DFT results

compound & system & functional & minimum surface energy among (001) terminations at the P-rich end of the chemical potential range [J/m²] & work function Φ of the lowest-energy (001) surface termination at the P-rich limit [eV] \\
\hline
hexagonal molybdenum monophosphide & face: (0 0 1), rich: P & r2SCAN & 1.56 & 5.68 \\